{"formula": "cobalt (Co)", "sg": "Fm-3m", "case": "H-O interstitial pair, 108-atom host supercell", "xc": "r²SCAN", "remark": "not checked against measurements; r2SCAN overstates cobalt's moment; only an order of magnitude, with no vibrational entropy", "log₁₀ K_pair at 100 °C (dilute-limit equilibrium ratio of pair concentration to the product of isolated-solute concentrations, all per host atom)": 1.6, "log₁₀ K_pair at 400 °C (dilute-limit equilibrium ratio of pair concentration to the product of isolated-solute concentrations, all per host atom)": 1.4}
{"formula": "SiO2(101) (α-cristobalite, 4.9 single silanols/nm²)", "case": "reaction O-Zr(NEtMe)3* → O-ZrH(NEtMe)2* + MeN=CHMe (β-hydride elimination; following O-H* + Zr(NEtMe)4 → O-Zr(NEtMe)3* + HNEtMe; the grafted Zr is bonded to one O and one OH of the surface), 1.63 nm² supercell", "xc": "rev-vdW-DF2//r²SCAN+rVV10", "remark": "not checked against measurements", "reaction energy ΔE with the products at infinite separation [eV]": 2.24, "reaction energy to the infinitely separated products, at the most favorable site found [eV]": 1.97, "reaction energy excluding product desorption [eV]": 1.23, "ΔE for desorption of the volatile product [eV]": 1.01}
{"formula": "aluminum antimonide AlSb", "case": "Bi replacing Al", "xc": "DD-RSH-CAM", "zero-phonon line for electron capture in charge state +1 [eV]": 1.07}
{"formula": "bilayer of α-In2Se3-type In2S3 (fourfold side down) sliding from AbBcA BcCaB to AbBcA CaAbC stacking", "case": "stacking listed bottom to top, anions in uppercase", "xc": "optB86b-vdW", "remark": "not checked against measurements; rough, as the gap is nearly or fully closed; a layer's own planes slip at some shifts, so it may keep its form only by symmetry", "peak interlayer shear stress (out of AbBcA BcCaB stacking) [MPa]": 400}
{"formula": "interstitial H near the interface of SiO2 on relaxed Si0.5Ge0.5(001)", "case": "8.6 Å inside the Si0.5Ge0.5 from interface no. 1, bonded to 2 Si for the +1 charge state, to 1 Si for the -1 charge state", "xc": "TASK", "remark": "one site in one model; the same calculation in HSE06 missed its lab check", "effective correlation energy U_eff at charge state 0 [eV]": -0.44}
{"formula": "3C-silicon carbide", "case": "interstitial C (C_i), overall spin moment 1 μB when the defect charge is +1, 2 μB when it is 0", "xc": "HISS", "remark": "the spin is unsure; this method missed its lab check", "transition level ε(+1/0) measured from the VBM [eV]": 1.91, "transition level ε(+1/0) measured down from the CBM [eV]": 0.84}
{"formula": "reaction Hf(NH3)(Cp)* → Hf(NH2)(Cp)* + H* on Hf/N-terminated HfN(100)", "xc": "RPBE//rev-vdW-DF2", "remark": "this method puts whole depositions too far uphill", "ΔEr (each adsorbed species calculated separately) [eV]": -1.91}
{"formula": "amorphous In-Zn oxide (In:Zn = 1:5)", "case": "Zn atom (bonded to 4 O; 3.71 Å from the defect) at an O vacancy holding one H (charge +1; as H on metal; the missing O was bonded to 2 In and 2 Zn; nearest metals Zn at 1.9 Å, In at 2.2 Å, In at 2.4 Å, Zn at 2.7 Å and Zn at 3.6 Å)", "xc": "HSE06 on r²SCAN geometries", "remark": "such values missed their lab check; a learned potential made the glass", "C_Q(⁶⁷Zn) [MHz]": -23.8}
{"formula": "gas-phase ligand exchange ScCp3 + Al(CH3)3 → Sc(CH3)Cp2 + Al(CH3)2Cp", "xc": "ωB97M-V//ωB97X-D3(BJ)", "remark": "not checked against measurements", "ΔrG(300 °C, 1 bar) [kJ mol⁻¹]": 30.6, "ΔrG(400 °C, 1 bar) [kJ mol⁻¹]": 27.4}
{"formula": "SiH3CH3* → CH3* + SiH3* on Ni/Si-terminated NiSi(111) with 2.6 Si/nm² preadsorbed", "case": "surface cell area 1.16 nm²", "xc": "RPBE//rev-vdW-DF2", "remark": "the reactant is unbound in this method, so this means little", "Ea from the adsorbed reactant [eV]": 1.85}
{"formula": "a-InZnO (In:Zn = 2:1)", "case": "O atom (bonded to 3 In and 1 Zn; 3.78 Å from the defect) at interstitial H (charge +1; as a hydroxyl; nearest metals In at 2.6 Å, In at 2.7 Å, In at 2.7 Å, Zn at 2.8 Å and In at 2.9 Å)", "xc": "LAK on r²SCAN geometries", "remark": "such values missed their lab check; a learned potential made the glass; includes a lasting rearrangement of the glass", "C_Q (e²qQ/h) of ¹⁷O [MHz]": 3.49}
{"formula": "F adatom on freestanding monolayer 2H-MoS2 under 4% biaxial tensile strain", "xc": "rev-vdW-DF2", "remark": "depends on the cell's size; such values missed their lab check", "transition level ε(0/-1) measured from the VBM [eV]": 0.76, "transition level ε(0/-1) measured down from the CBM [eV]": 0.14, "vacuum-referenced (0/-1) charge transition level [eV]": -5.17}
{"formula": "gas-phase dissociative electron attachment e⁻ + Si(OMe)3(dmae) → Si(OMe)2(dmae)⁻ (rearranged) + OCH3", "case": "dmae: 2-dimethylaminoethoxo", "xc": "B2GP-PLYP-D3(BJ)//ωB97X-D3(BJ)", "remark": "not checked against measurements", "reaction threshold energy from thermochemistry at 0 K [eV]": 3.98}
{"formula": "zinc-blende GaP", "sg": "F-43m", "case": "Sb on Ga's site, net spin 1 μB at charge +1 and 0 μB at charge 0", "xc": "HISS", "generalized coordinate change ΔQ, charge states +1/0 [amu^½ Å]": 4.07, "ΔR_max between charge states +1 and 0 [Å]": 0.26}
{"formula": "wurtzite aluminum nitride", "case": "substitutional Ge on the Al site complexed with substitutional Mg on the Al site (Ge_Al–Mg_Al), charge -1, spin 1/2, about C1 symmetry, nucleus: Al with 4 N at 1.84 to 1.90 Å, 3.22 Å from the atom with the most spin", "xc": "r²SCAN on HSE06 geometries", "remark": "this charge is never the stable one", "²⁷Al CQ [MHz]": -4.41, "integrated spin magnetization in the atom's Voronoi volume [electrons]": 0.014}
{"formula": "α-gallium(III) nitride", "case": "substitutional Ca on the Ga site complexed with substitutional Cd on the Ga site (Ca_Ga–Cd_Ga), charge -1, spin 1/2, about Cs symmetry, nucleus: Cd with 4 N at 2.15 to 2.18 Å, part of the defect, 2.18 Å from the atom with the most spin", "xc": "r²SCAN on HSE06 geometries", "remark": "the isotropic part lacks core polarization", "isotropic hyperfine parameter a(¹¹¹Cd) [MHz]": 191, "b(¹¹¹Cd) [A∥ = a + 2b] [MHz]": -11.4}
{"formula": "Ga diffusion along the coincident-site Cu(111)/TaN(0001) heterointerface (N-terminated, WC-type TaN)", "case": "4:3 lattice match, 30° rotation, strains of -0.6% and -0.6% in TaN", "xc": "r²SCAN", "remark": "this method missed its lab check; an idealized interface", "segregation energy referenced to the solute's lowest-energy site in bulk Cu (negative values favor segregation) [eV]": -0.04}
{"formula": "amorphous In-Ga-Zn oxide (In:Ga:Zn = 1:3:2)", "case": "H on metal at an O vacancy holding two H (charge 0)", "xc": "HSE06 on r²SCAN geometries", "remark": "such values missed their lab check, which had only other elements; a learned potential made the glass; some sites aren't minima in HSE06; some sites include a lasting rearrangement of the glass", "²H quadrupole coupling e²qQ/h (C_Q), average magnitude over 16 sites [MHz]": 0.074, "lowest absolute value of C_Q(²H) across 16 sites [MHz]": 0.040, "maximum magnitude of the ²H quadrupolar coupling constant C_Q over 16 sites [MHz]": 0.102, "site-to-site variation in the absolute ²H quadrupole coupling constant C_Q (1σ, 16 sites) [MHz]": 0.018}
{"formula": "hydroxylated α-Al2O3(0001), with 15.3 bridging OH per nm²", "case": "reaction O-H* + (O)2SiH2* → (O)3SiH* + H2 (later ligand exchange; following O-H* + SiH2Cl2 → O-SiH2Cl* + HCl and then O-H* + O-SiH2Cl* → (O)2SiH2* + HCl; the grafted Si is bonded to two O of the surface), 1.37 nm² cell", "xc": "r²SCAN+rVV10", "zero-point energy correction to the activation energy [eV]": -0.13, "zero-point contribution to the reaction energy, products at infinite separation [eV]": -0.25}
{"formula": "amorphous indium gallium zinc oxide with an atomic ratio of In:Ga:Zn = 2:3:1", "case": "Ga atom (neighbours O at 1.86, 1.86, 1.91 and 2.11 Å; H at 1.63 Å; nearest metal Zn at 2.97 Å; 1.63 Å from the defect) at an O vacancy holding one H (charge -1; as H on metal; the missing O was bonded to 1 In, 2 Ga and 1 Zn; nearest metals Ga at 1.6 Å, Ga at 1.8 Å, Zn at 2.5 Å, In at 2.8 Å and Ga at 3.3 Å)", "xc": "r²SCAN ΔSCF", "remark": "not checked against measurements; a learned potential made the glass; metals trap two of the electrons, and in HSE06 such forms are almost never as stable as charge +1; without the cell's charged background, about 0.2 eV higher per unit of positive charge", "Ga 2p BE shift vs. mean Ga BE of the defect-free film [eV]": -0.60}
{"formula": "amorphous In-Ga oxide (In:Ga = 3:1)", "case": "O atom (bonded to 4 In; 2.51 Å from the defect) at interstitial H (charge -1; as H on metal; nearest metals In at 1.8 Å, In at 1.9 Å, In at 3.0 Å, In at 3.1 Å and In at 3.1 Å)", "xc": "LAK on r²SCAN geometries", "remark": "such values missed their lab check; a learned potential made the glass; usually not the lowest form at this charge", "C_Q (e²qQ/h) of ¹⁷O [MHz]": 1.88}
{"formula": "HfO2/SiO2 on Si0.75Ge0.25(001) pseudomorphically strained to Si", "case": "O atom (bonded to 2 Si at 1.62 to 1.63 Å with an angle of 149°; 2.7 Å from the defect's centre; at the Si0.75Ge0.25/SiO2 interface at the channel's lower face) at a Si dangling bond (backed by two Ge and one O) with added CH3 (charge 0; 1.1 Å into the amorphous SiO2 from the Si0.75Ge0.25/SiO2 interface at the channel's lower face) in a stack", "xc": "HSE06 ΔSCF", "remark": "atoms' shifts narrowly missed their lab check; one small model of the interface; the alloy is an ordered stand-in", "O 1s core-level shift relative to the mean binding energy inside the defect-free amorphous SiO2 on the channel's upper face [eV]": -1.30}
{"formula": "Ga dangling bond (backed by three N) with the Ga replaced by Zn, near the interface of SiO2 on the polar faces of GaN", "case": "0.7 Å deep in GaN, interface 1, Ga-face (0001) GaN/SiO2", "xc": "HISS", "remark": "one site in one model; a hybrid's energy for a metal is a doubtful reference; not checked against measurements", "passivation reaction energy (negative if exothermic) exchanging atoms with hcp Zn and α-Ga (Fermi level at mid-gap of GaN) [eV]": 0.53}
{"formula": "InAlP2", "sg": "P-4m2", "case": "Gd on Al's site", "xc": "DD-RSH-CAM", "sole stable charge state [e]": 0.00}
{"formula": "elementary step CH2N* + * → CH2* + N* on Pt(111)", "xc": "rev-vdW-DF2", "transition-state C–N bond length for the bond being broken [Å]": 2.05, "TS imaginary mode frequency with a frozen slab (absolute value) [1/cm]": 438, "total net Bader charge of the adsorbed species in the TS geometry [e]": -0.49, "ΔZPE‡ (forward) [eV]": -0.09}
{"formula": "vitreous La2Hf2O7", "case": "reaction La-O + H2O → La-OH + H-O of one molecule with one La-O bond, d(La–O) = 2.5 Å, bond selected for a low-lying product, attacked La 7-fold coordinated by O, leaving O bonded to 2 Hf and 1 La, angles 105°, 108° to the bond", "xc": "rev-vdW-DF2 on r²SCAN+rVV10 geometries", "remark": "the same calculation in r2SCAN+rVV10 missed its lab check on reaction energies; a learned potential made the glass; other bonds change too; the search is unsure in glasses with a metal; the attacked bond doesn't fully break; the energy may include a settling of the glass", "energy of the product minus that of the free molecule plus the empty glass [eV]": -1.55}
{"formula": "Ir(CH2CHCH) adsorbed on Si-terminated IrSi(011) (axes b < a < c) carrying 15.3 preadsorbed Si per nm²", "case": "surface cell area 1.57 nm²", "xc": "rev-vdW-DF2", "remark": "this method missed its lab check on clean surfaces; the surface itself rearranges; the layer is metastable", "ΔEf (vs. Ir(s), CH4(g), H2(g)) [eV]": 1.49}
{"formula": "amorphous In-Ga-Zn oxide (In:Ga:Zn = 3:2:1)", "case": "O atom (bonded to 3 In at 2.04 to 2.14 Å), defect-free, quenched sample 8", "xc": "HSE06 on r²SCAN geometries", "remark": "such values missed their lab check; a learned potential made the glass", "C_Q (e²qQ/h) of ¹⁷O [MHz]": 5.16}
{"formula": "rutile stannic oxide", "case": "substitutional Co on the Sn site (Co_Sn), charge 0, spin 1/2, about D2h symmetry, nucleus: Sn with 6 O at 2.05 to 2.08 Å, 3.15 Å from the atom with the most spin, mean of 2 alike", "xc": "r²SCAN on HSE06 geometries", "integrated spin magnetization in the atom's Voronoi volume [electrons]": -0.002}
{"formula": "a-GaZnO (Ga:Zn = 1:1)", "case": "Zn atom (bonded to 4 O; 3.04 Å from the defect) at an O vacancy holding one H (charge -1; as H on metal; the missing O was bonded to 2 Ga and 1 Zn; nearest metals Ga at 1.7 Å, Ga at 2.0 Å, Zn at 2.2 Å, Ga at 3.6 Å and Ga at 3.6 Å)", "xc": "r²SCAN", "remark": "such values missed their lab check; a learned potential made the glass; metals trap two of the electrons", "C_Q(⁶⁷Zn) [MHz]": 29.5, "EFG asymmetry parameter η": 0.24}
{"formula": "AlH3(N(CH3)3) adsorbed on Al-terminated θ-CuAl2(001) precovered with 2.2 hfac per nm²", "case": "1.83 nm² cell, hfac: hexafluoroacetylacetonate", "xc": "optB88-vdW//rev-vdW-DF2", "remark": "the same calculation in rev-vdW-DF2 missed its lab check on clean surfaces; the surface itself rearranges; the layer rearranges into a lower form than its reference; the layer has a lower arrangement that the search missed; the search may have missed a lower arrangement of the layer", "E_ads (negative if bound) [eV]": -2.18}
{"formula": "near-interface V_N–O defect in the Al2O3/GaN(0001) stack", "case": "6.2 Å deep in GaN, interface 2, N-face (000-1) GaN/Al2O3", "xc": "HISS", "remark": "one site in one model; not checked against measurements", "passivation energy referenced to molecular O2 (negative = exothermic, EF at mid-gap of GaN) [eV]": -5.63, "passivation reaction energy (negative if exothermic) from H2O, releasing H2 (Fermi level at mid-gap of GaN) [eV]": -2.87}